Simulation summary

r2SCAN+rVV10 predicts that the band of the O-H stretch of hydrogen-bonded OH bonded to Hf and Si (one mode per cell) at the reacting site before the step O-HfCl3* + MeNH2 → O-HfCl2(NHMe)* + HCl (earlier: HfCl4 binds at O-H and loses Cl as HCl) on hydroxylated (101) face of α-cristobalite SiO2 with 4.9 OH nm⁻² present as single silanols (cell covering 1.6 square nanometres) (remark: such values missed their lab check in r2SCAN+rVV10; rough for a hydrogen-bonded group) has a ν_anh (Morse estimate) of 3326 1/cm.